Calculated properties

We ran DD-PBE0 on HSE06 geometries on Pt on Zn's site in wurtzite ZnO (P63mc) (charge -1, spin 1/2, about Cs symmetry, nucleus: Zn with 4 O at 1.95 to 2.02 Å, 3.73 Å from the atom with the most spin) (remark: the isotropic part lacks core polarization) and found that its ⁶⁷Zn isotropic hyperfine interaction A_iso is 8.02 MHz and its axial hyperfine parameter b(⁶⁷Zn) (where A∥ = a + 2b) is 0.70 MHz. We ran DD-PBE0 on HSE06 geometries on the Sn_{Ga}–Zn_{Ga} center in β-gallium oxide (charge +1, spin 1/2, on the Ga site with 4 O at a mean 1.84 Å and the Ga site with 6 O at a mean 2.00 Å, about Cs symmetry, nucleus: Zn with 4 O at 1.87 to 2.02 Å, part of the defect, 2.02 Å from the atom with the most spin) (remark: the isotropic part lacks core polarization) and found that its ⁶⁷Zn isotropic hyperfine interaction A_iso is -20.1 MHz and its axial hyperfine parameter b(⁶⁷Zn) (where A∥ = a + 2b) is 3.04 MHz.